- HfZr2TiO8 (Cmmm), neutral O vacancy (next to 1 Ti and 2 Zr), 24-atom cell, from the pure elements: SevenNet-l3i5 (machine-learned potential) ΔE<sub>f</sub> 5.85 eV
- Zr<sub>2</sub>HfCN<sub>2</sub> (P-3m1, no. 164), B substituting for C, 1 in 4: r2SCAN+rVV10 near-Fermi-level density of states (DOS, window half-width ≈ 0.4 eV) 0.259 states/eV per atom
- Al2Ga4P3As3 (Cm), Si substituting for P (next to 1 Al and 3 Ga), 1 in 9: PBE unit-cell edge length a 6.869 Å, unit cell dimension b 11.88 Å, c-axis length 6.563 Å, avg. dopant–NN distance (4 neighbors) 2.409 Å, per-atom volume change ΔV/V<sub>0</sub> 0.512 %
- RbAu3O2 (P-3m1), neutral Rb vacancy, 36-atom cell, from the pure elements: PBE ΔE<sub>f</sub> 2.86 eV